{"compound": "Hf3Ti2N5", "space_group": "No. 139", "method": "DFT (PBEsol)", "lattice constant a [Å]": 3.113, "lattice constant c [Å]": 22.02, "density [g/cm³]": 10.92, "mean distance to the nearest neighbour [Å]": 2.171}